First-principles data

DFT (LDA) predicts that an antimony-for-germanium substitution (Sb_{Ge}) in Ti5Ge3 (titanium germanide) (No. 162) (1/18 substitution) (remark: doubtful: it includes the strain energy of another functional's geometry) has a substitution energy of 0.82 eV.